With r2SCAN meta-GGA, we obtain for an O atom (bonded to 2 In, 1 Ga and 1 Zn; 2.46 Å from the defect) at an O vacancy holding one H (charge -1; as H on metal; the missing O was bonded to 2 In and 2 Zn; nearest metals Zn at 1.7 Å, Zn at 1.9 Å, In at 2.7 Å, In at 2.7 Å and Ga at 3.2 Å) in InGaZnO4 quenched into the amorphous state at 270 K ps⁻¹ (remark: such values missed their lab check; a learned potential made the glass; metals trap two of the electrons, and in HSE06 such forms are almost never as stable as charge +1; includes a lasting rearrangement of the glass) a quadrupole coupling C_Q of ¹⁷O of 2.69 MHz and a field-gradient asymmetry η of 0.29.